Calculated properties

Task: estimate the DFT-PBE result for Ge1 Mo1 Si3 Ti3 (No. 6).
Answer: mean Mo-site bond distance (CN = 7) 2.621 Å